Computed values

| formula | symmetry | case | method | energy relative to the unstrained cell [meV/atom] | mean in-plane stress, positive in tension [GPa] |
|---|---|---|---|---|---|
| NiPdGeSi | Pm | +1% biaxial strain in the (100) plane | MACE-MPA-0 (machine-learned potential) | 1.578 | 1.754 |